{"formula": "Co2IrPtAl12", "sg": "Pm", "xc": "DFT-r2SCAN", "remark": "doubtful: it includes the strain energy of another functional's geometry", "CoPtAl6–CoIrAl6 mixing energy (R3m endmembers as reference) [meV/atom]": 6.597}